PET-OMat-S (machine-learned potential) predicts that orthorhombic Pd5In2Ge (100) (Pbam) (d_slab = 11.2 Å) has a surface energy per unit area of 0.86 J m-2.